DFT results

Formula & Case & Theory & Remark & Thermodynamic energy threshold E$_{thr}$ at 0 K [eV] \\
\hline
gas-phase dissociative ionization e⁻ + C3H8 → iPr + H⁺ + 2 e⁻ & parent molecule: propane & CCSD(T)//ωB97X-D3(BJ) & - & 17.76 \\
gas-phase electron-impact ion-pair formation Si$_{2}$F$_{6}$ + e⁻ → SiF$_{3}$⁺ + SiF$_{3}$⁻ + e⁻ & parent molecule: hexafluorodisilane & ωB97M-V//ωB97X-D3(BJ) & not checked against measurements & 10.20 \\
the gas-phase dissociative ionization e⁻ + Bi(OMe) → Bi⁺ + OCH3 + 2 e⁻ & - & ωB97M-V//ωB97X-D3(BJ) & not checked against measurements; an atom's spin-orbit lowering may be too small & 9.38 \\
the gas-phase dissociative electron attachment e⁻ + ZrCl(NH2)3 → ZrCl(NH2)2⁻ + NH2 & - & B2GP-PLYP-D3(BJ)//ωB97X-D3(BJ) & not checked against measurements & 3.75 \\
the gas-phase dissociative electron attachment e⁻ + MoCl(OH) → Mo(OH) + Cl⁻ & - & B2GP-PLYP-D3(BJ)//ωB97X-D3(BJ) & not checked against measurements & 0.77 \\
F⁻ production by DEA to gas-phase WH$_{2}$F$_{3}$ with WH$_{2}$F$_{2}$ as the neutral fragment & - & PBE0-D3(BJ)//ωB97X-D3(BJ) & not checked against measurements; a ground state's spin is unsure & 1.46 \\
gas-phase ion-pair formation e⁻ + InBr3(NCMe) → InBr2(NCMe)⁺ + Br⁻ + e⁻ & NCMe: acetonitrile & r²SCAN-D4//ωB97X-D3(BJ) & not checked against measurements & 6.64 \\
the gas-phase dissociative ionization e⁻ + ZnMe(CH2tBu) → Zn(CH2tBu) + CH3⁺ + 2 e⁻ & - & r²SCAN-D4//ωB97X-D3(BJ) & not checked against measurements & 13.04 \\
gas-phase dissociative electron attachment e⁻ + Ru(EtCp)(CO) → Ru(EtCp)⁻ + CO & - & B2GP-PLYP-D3(BJ)//ωB97X-D3(BJ) & not checked against measurements; a ground state's spin is unsure & 2.04 \\
TaClBr$_{2}$⁻ + Cl dissociation channel of electron attachment to an isolated TaCl$_{2}$Br$_{2}$ molecule & - & B2GP-PLYP-D3(BJ)//ωB97X-D3(BJ) & not checked against measurements & 3.04 \\
RuI + O⁺ + 2e⁻ channel in the electron ionization of gas-phase RuOI & - & CCSD(T)//ωB97X-D3(BJ) & not checked against measurements; a large triples correction; a ground state's spin is unsure & 18.29 \\
dissociative ionization of gas-phase NI$_{3}$ by electron impact to give NI$_{2}$⁺ + I + 2e⁻ & - & PBE0-D3(BJ)//ωB97X-D3(BJ) & not checked against measurements; a ground state's spin is unsure & 9.72 \\
Cl⁻ production by DEA to gas-phase CClBr$_{2}$ with CBr$_{2}$ as the neutral fragment & - & CCSD(T)//ωB97X-D3(BJ) & not checked against measurements & -0.67 \\
gas-phase dissociative ionization e⁻ + InH2(NEtMe) → InH(NEtMe) + H⁺ + 2 e⁻ & - & ωB97M-V//ωB97X-D3(BJ) & not checked against measurements & 16.53 \\
the gas-phase dissociative ionization e⁻ + GeCl2I2 → GeCl2I⁺ + I + 2 e⁻ & - & r²SCAN-D4//ωB97X-D3(BJ) & not checked against measurements & 10.56 \\
gas-phase dissociative ionization e⁻ + SnCl3(SMe) → SnCl2(SMe) + Cl⁺ + 2 e⁻ & - & PBE0-D3(BJ)//ωB97X-D3(BJ) & not checked against measurements & 16.47 \\
gas-phase dissociative ionization e⁻ + MoCpCl(CO)2 → MoCl(CO)2⁺ + Cp + 2 e⁻ & - & B2GP-PLYP-D3(BJ)//ωB97X-D3(BJ) & not checked against measurements; a ground state's spin is unsure & 12.32 \\
the gas-phase ion-pair formation e⁻ + HfCpBr2 → HfCpBr⁺ + Br⁻ + e⁻ & - & r²SCAN-D4//ωB97X-D3(BJ) & not checked against measurements & 7.80 \\
Cl⁻ production by DEA to gas-phase HfCl$_{3}$(NH$_{2}$) with HfCl$_{2}$(NH$_{2}$) as the neutral fragment & - & B2GP-PLYP-D3(BJ)//ωB97X-D3(BJ) & not checked against measurements & 1.80 \\
the gas-phase dissociative electron attachment e⁻ + Mo(CO)5(PH3) → Mo(CO)5⁻ + PH3 & - & r²SCAN-D4//ωB97X-D3(BJ) & not checked against measurements & -0.75 \\
the gas-phase ion-pair formation e⁻ + WO(OMe)2 → W(OMe)2⁺ + O⁻ + e⁻ & - & CCSD(T)//ωB97X-D3(BJ) & not checked against measurements & 12.60 \\
gas-phase dissociative ionization e⁻ + RuCpMe(CO) → RuCp(CO) + CH3⁺ + 2 e⁻ & - & B2GP-PLYP-D3(BJ)//ωB97X-D3(BJ) & not checked against measurements & 12.38 \\
SnHBr⁻ + Br dissociation channel of electron attachment to an isolated SnHBr$_{2}$ molecule & - & ωB97M-V//ωB97X-D3(BJ) & not checked against measurements & 0.39 \\
gas-phase dissociative electron attachment e⁻ + PMe2(OSiMe3) → PMe(OSiMe3) + CH3⁻ & - & PBE0-D3(BJ)//ωB97X-D3(BJ) & not checked against measurements & 3.05 \\